Calculated properties

Formula	Functional	Remark	Result
Ti₃SiC₂(0001) deposited on InP(111)B	r²SCAN+rVV10	this method failed a lab check: work of separation	ideal work of separation 3.78 J m-2
P-3m1 La2O2S(0001) on P6322 BaAl2O4(10-10), fit 2	r²SCAN+rVV10	-	ideal work of separation 1.72 J m-2; d_min (film–substrate) 1.79 Å; interface dipole barrier -1.26 eV
PtGe(011) deposited on Ta₂O₅(100)	r²SCAN+rVV10	this method failed a lab check: work of separation	ideal work of separation 0.685 J m-2
SiS₂(010) deposited on t-ZrO₂(001)	r²SCAN+rVV10	-	ideal work of separation 0.190 J m-2; d_min (film–substrate) 3.10 Å; interface dipole barrier -0.131 eV